Computed values

Q: What does r2SCAN give for Sc3Ru2Ge [P4/mmm, no. 123]?
A: The electronic density of states at the Fermi level N(EF) is 0.36 per eV per atom.

Task: estimate the r2SCAN result for TiNi2Si3 [I4/mmm, no. 139].
Answer: real part of the dielectric constant at a wavelength of 633 nm 3.0 and dielectric loss factor ε″ at 633 nm wavelength 23

Q: What does r²SCAN+rVV10 give for C8H10Cl2N6Zn [C2/c]?
A: The n(Zn 3d) per atom summed over filled states is 10, the zinc 3d band centre (filled states only, valence band top at zero) is -5.87 eV, the n(C 2p) per atom summed over filled states is 2.5, the carbon 2p band centre (filled states only, valence band top at zero) is -5.75 eV, the n(N 2p) per atom summed over filled states is 3.7 and the nitrogen 2p band centre (filled states only, valence band top at zero) is -5.11 eV.

Task: estimate the r2SCAN result for Ga2SnS4 [Cccm, no. 66].
Answer: cell volume per atom 22.9 Å³/atom